Simulation summary

Sc2S2Te (space group P-3m1) / PBEsol / elastic tensor component C13 55.08 GPa / elastic tensor component C33 112.2 GPa / elastic tensor component C44 42.15 GPa / VRH Poisson's ratio 0.354 / vL (polycrystal) 4.968 km/s / transverse wave speed cT in a polycrystalline solid 2.365 km/s
As2BaCa2OSr (space group No. 107) / PBEsol / elastic tensor component C13 25.41 GPa / elastic tensor component C33 87.03 GPa / elastic tensor component C44 28.28 GPa / VRH Poisson's ratio 0.222 / vL (polycrystal) 4.741 km/s / transverse wave speed cT in a polycrystalline solid 2.835 km/s
Be2S2Te3Zn3 (space group No. 160) / PBEsol / elastic tensor component C13 35.15 GPa / elastic tensor component C33 127.5 GPa / elastic tensor component C44 28.23 GPa / VRH Poisson's ratio 0.288 / vL (polycrystal) 4.540 km/s / transverse wave speed cT in a polycrystalline solid 2.478 km/s
AgAsBa (space group No. 187) / LDA / elastic tensor component C13 26.83 GPa / elastic tensor component C33 85.92 GPa / elastic tensor component C44 26.58 GPa / VRH Poisson's ratio 0.263 / vL (polycrystal) 3.891 km/s / transverse wave speed cT in a polycrystalline solid 2.207 km/s
La2MgO6Si (space group No. 148) / LDA+U / elastic tensor component C13 110.6 GPa / elastic tensor component C33 383.9 GPa / elastic tensor component C44 95.73 GPa / VRH Poisson's ratio 0.382 / vL (polycrystal) 6.208 km/s / transverse wave speed cT in a polycrystalline solid 2.710 km/s
AuBaLa2 (space group No. 99) / PBEsol / elastic tensor component C13 18.12 GPa / elastic tensor component C33 37.79 GPa / elastic tensor component C44 16.43 GPa / Drude ħω_p (rms average over x, y and z) 3.425 eV / basal-plane Drude plasma energy ħω_p 3.502 eV / c-axis Drude plasma frequency 3.264 eV
Co2LaSi (space group No. 166) / HSE06 / elastic tensor component C13 76.02 GPa / elastic tensor component C33 158.8 GPa / elastic tensor component C44 16.74 GPa / VRH Poisson's ratio 0.349 / vL (polycrystal) 4.774 km/s / transverse wave speed cT in a polycrystalline solid 2.296 km/s
KLaLi2P2 (space group No. 164) / PBEsol / elastic tensor component C13 17.35 GPa / elastic tensor component C33 44.62 GPa / elastic tensor component C44 22.49 GPa / VRH Poisson's ratio 0.181 / vL (polycrystal) 4.828 km/s / transverse wave speed cT in a polycrystalline solid 3.013 km/s
CaMg5P4 (space group No. 164) / SG4 / elastic tensor component C13 33.49 GPa / elastic tensor component C33 101.6 GPa / elastic tensor component C44 41.32 GPa / VRH Poisson's ratio 0.256 / vL (polycrystal) 6.892 km/s / transverse wave speed cT in a polycrystalline solid 3.946 km/s
ordered LuIn1.5Ga1.5N4 (space group No. 156) / PBEsol / elastic tensor component C13 99.81 GPa / elastic tensor component C33 256.2 GPa / elastic tensor component C44 42.13 GPa / VRH Poisson's ratio 0.331 / vL (polycrystal) 5.419 km/s / transverse wave speed cT in a polycrystalline solid 2.723 km/s
NbPtAl2 (space group P4/mmm) / PBEsol / elastic tensor component C13 166.7 GPa / elastic tensor component C33 198.5 GPa / elastic tensor component C44 100.0 GPa / VRH Poisson's ratio 0.361 / vL (polycrystal) 5.178 km/s / transverse wave speed cT in a polycrystalline solid 2.416 km/s
LiO2RbZn (space group No. 156) / PBEsol / elastic tensor component C13 38.63 GPa / elastic tensor component C33 154.7 GPa / elastic tensor component C44 39.22 GPa / VRH Poisson's ratio 0.256 / vL (polycrystal) 5.248 km/s / transverse wave speed cT in a polycrystalline solid 3.005 km/s
CaPd2Sb (space group No. 166) / PBEsol / elastic tensor component C13 26.57 GPa / elastic tensor component C33 46.19 GPa / elastic tensor component C44 18.51 GPa / Drude ħω_p (rms average over x, y and z) 5.218 eV / basal-plane Drude plasma energy ħω_p 5.949 eV / direction-averaged ρλ 13.64 10⁻¹⁶ Ω m²
In3Ga5N8 (space group P3m1) / PBEsol / elastic tensor component C13 93.86 GPa / elastic tensor component C33 328.7 GPa / elastic tensor component C44 62.65 GPa / VRH Poisson's ratio 0.294 / Vickers hardness predicted by an empirical model 11.64 GPa / vL (polycrystal) 6.381 km/s
BaMg2Zn (space group No. 160) / PBEsol / elastic tensor component C13 16.24 GPa / elastic tensor component C33 26.43 GPa / elastic tensor component C44 9.05 GPa / Drude ħω_p (rms average over x, y and z) 3.704 eV / basal-plane Drude plasma energy ħω_p 4.207 eV / c-axis Drude plasma frequency 2.397 eV
FrS2Sc (space group No. 194) / PBEsol / elastic tensor component C13 27.79 GPa / elastic tensor component C33 111.4 GPa / elastic tensor component C44 28.48 GPa / VRH Poisson's ratio 0.251 / vL (polycrystal) 4.122 km/s / transverse wave speed cT in a polycrystalline solid 2.376 km/s
BiOSbSr4 (space group No. 107) / PBEsol / elastic tensor component C13 22.09 GPa / elastic tensor component C33 59.40 GPa / elastic tensor component C44 23.23 GPa / VRH Poisson's ratio 0.228 / vL (polycrystal) 3.724 km/s / transverse wave speed cT in a polycrystalline solid 2.212 km/s
LiSbSr (space group No. 129) / HISS+SOC / elastic tensor component C13 23.83 GPa / elastic tensor component C33 47.64 GPa / elastic tensor component C44 28.71 GPa / VRH Poisson's ratio 0.206 / vL (polycrystal) 4.049 km/s / transverse wave speed cT in a polycrystalline solid 2.464 km/s
NbRuNiAl (space group P4mm) / PBEsol / elastic tensor component C13 186.7 GPa / elastic tensor component C33 251.8 GPa / elastic tensor component C44 89.50 GPa / VRH Poisson's ratio 0.353 / vL (polycrystal) 5.872 km/s / transverse wave speed cT in a polycrystalline solid 2.798 km/s
Al2CuLiTe4 (space group No. 82) / PBEsol / elastic tensor component C13 34.95 GPa / elastic tensor component C33 59.75 GPa / elastic tensor component C44 23.58 GPa / VRH Poisson's ratio 0.312 / vL (polycrystal) 3.765 km/s / transverse wave speed cT in a polycrystalline solid 1.968 km/s
ScGaAl2N4 (space group P3m1) / PBEsol / elastic tensor component C13 113.5 GPa / elastic tensor component C33 298.7 GPa / elastic tensor component C44 60.10 GPa / VRH Poisson's ratio 0.308 / vL (polycrystal) 8.415 km/s / transverse wave speed cT in a polycrystalline solid 4.434 km/s
Al3Nb (space group No. 123) / r2SCAN / elastic tensor component C13 48.02 GPa / elastic tensor component C33 217.3 GPa / elastic tensor component C44 40.33 GPa / VRH Poisson's ratio 0.337 / vL (polycrystal) 6.241 km/s / transverse wave speed cT in a polycrystalline solid 3.097 km/s
Hf3Se5Te (space group No. 157) / rVV10 / elastic tensor component C13 10.65 GPa / elastic tensor component C33 39.54 GPa / elastic tensor component C44 10.74 GPa / VRH Poisson's ratio 0.231
ZrSn2S3Se3 (space group P3m1) / rVV10 / elastic tensor component C13 15.25 GPa / elastic tensor component C33 36.15 GPa / elastic tensor component C44 9.41 GPa / VRH Poisson's ratio 0.264
CuIr2 (space group No. 164) / HSE06 / elastic tensor component C13 144.4 GPa / elastic tensor component C33 448.9 GPa / elastic tensor component C44 93.72 GPa / VRH Poisson's ratio 0.287 / vL (polycrystal) 5.052 km/s / transverse wave speed cT in a polycrystalline solid 2.762 km/s
InRh2Zn (space group No. 123) / HSE06 / elastic tensor component C13 136.1 GPa / elastic tensor component C33 272.9 GPa / elastic tensor component C44 98.48 GPa / VRH Poisson's ratio 0.297 / vL (polycrystal) 5.203 km/s / transverse wave speed cT in a polycrystalline solid 2.797 km/s
AsTeY2 (space group No. 166) / PBEsol / elastic tensor component C13 53.77 GPa / elastic tensor component C33 114.3 GPa / elastic tensor component C44 62.90 GPa / Drude ħω_p (rms average over x, y and z) 4.117 eV / basal-plane Drude plasma energy ħω_p 4.512 eV / c-axis Drude plasma frequency 3.184 eV
KGeP (space group P3m1) / PBEsol / elastic tensor component C13 18.96 GPa / elastic tensor component C33 60.20 GPa / elastic tensor component C44 19.06 GPa / VRH Poisson's ratio 0.247 / vL (polycrystal) 4.694 km/s / transverse wave speed cT in a polycrystalline solid 2.722 km/s
PdZnSb2 (space group P-3m1) / PBEsol / elastic tensor component C13 55.01 GPa / elastic tensor component C33 157.6 GPa / elastic tensor component C44 30.38 GPa / Drude ħω_p (rms average over x, y and z) 5.776 eV / basal-plane Drude plasma energy ħω_p 6.054 eV / c-axis Drude plasma frequency 5.175 eV
PbSr3Te4 (space group No. 123) / PBEsol / elastic tensor component C13 9.81 GPa / elastic tensor component C33 91.86 GPa / elastic tensor component C44 12.85 GPa / VRH Poisson's ratio 0.258 / vL (polycrystal) 3.407 km/s / transverse wave speed cT in a polycrystalline solid 1.946 km/s
CdGePAs (space group R3m) / PBEsol / elastic tensor component C13 35.36 GPa / elastic tensor component C33 109.7 GPa / elastic tensor component C44 22.55 GPa / VRH Poisson's ratio 0.343 / vL (polycrystal) 4.236 km/s / transverse wave speed cT in a polycrystalline solid 2.069 km/s
ordered Mg0.5Cd0.25Zn0.25Te (space group No. 111) / PBEsol+U / elastic tensor component C13 34.17 GPa / elastic tensor component C33 52.72 GPa / elastic tensor component C44 18.95 GPa / VRH Poisson's ratio 0.342 / vL (polycrystal) 3.534 km/s / transverse wave speed cT in a polycrystalline solid 1.732 km/s